## Al₂GaIn₂P₅ [I4̄m2]
AM05 results
calculated band gap: 1.46 eV

## Nb₂CdMgS₇ [C2]
r2SCAN meta-GGA results
volume: 25.4 Å³ per atom

## AuBa₂P [Fm3̄m]
MACE-MPA-0 (machine-learned potential) results
volume: 31.4 Å³ per atom

## Ba₄Zn₄SiGePb₂ [Imm2]
optB88-vdW results
volume: 31.6 Å³ per atom

## Zn₂HgCdSe₄ [Amm2]
GGA-PBEsol results
volume: 25.2 Å³ per atom

## SnZr₄PN₂ [P6̄m2]
MACE-MPA-0 (machine-learned potential) results
bulk modulus: 168 GPa

## Zr4PdHg [P4/mmm]
HSE06 hybrid DFT results
volume: 21.2 Å³ per atom

## VWS₃Se [P3m1]
HSE06+D3(BJ) results
bulk modulus: 66 GPa

## AlMnW [I4mm], on the lattice of CrMnAl
r2SCAN meta-GGA results
lowest optical phonon at the zone centre (negative if imaginary): 272.9 cm⁻¹

## Cd2Zn2Se3Te [C2]
HSE06 hybrid DFT results
volume: 27.3 Å³ per atom

## BaP [P-6m2], on the lattice of CaP
r2SCAN meta-GGA results
calculated band gap: 0.00 eV

## Sc2AlN3 [Immm]
HSEsol results
calculated smallest direct gap: 2.788 eV